Simulation summary

## Cu2IrGa (space group Fm-3m)
PET-OMat-S (machine-learned potential) results
elastic stiffness c11: 146.3 GPa
elastic stiffness c12: 188.3 GPa
elastic stiffness c44: 76.06 GPa